We ran r²SCAN+rVV10 on the reaction O-Sn(NMe2)3* + N2H4 → O-Sn(NMe2)2(NHNH2)* + HNMe2 (co-reactant's ligand exchange; following O-H* + Sn(NMe2)4 → O-Sn(NMe2)3* + HNMe2; the grafted Sn is bonded to one O of the surface) on SiO₂(101) (α-cristobalite, 4.9 single silanols/nm²) (1.63 nm² cell) (remark: this method missed its lab check on barriers; a barrierless path may exist) and found that its transition-state energy above the adsorbed reactants is 0.07 eV, its E_TS relative to the separated reactants is -0.89 eV, its backward activation energy from the adsorbed product complex is 0.01 eV and its overall barrier E_b (biggest climb from any state to a downstream state, up to and including desorption) is 0.88 eV.